Computed values

compound & case & theory & remark & energy of formation from the perovskites, 0.5 SrTiO$_3$ + 0.5 SrZrO$_3$ [meV per formula unit] \\
\hline
a (111) superlattice of perovskite SrTiO3 and SrZrO3 & 2 and 2 cation planes in turn, stress-free & HSE06 on r²SCAN+rVV10 geometries & not checked against measurements & 92.8 \\